compound  space group  theory  energy relative to the composition-weighted average of Zr$_{2}$As$_{2}$TeSe and Zr$_{2}$P$_{2}$TeSe in their Imm2 forms [meV atom⁻¹]
Zr2AsPTeSe  Cm  rev-vdW-DF2  -0.433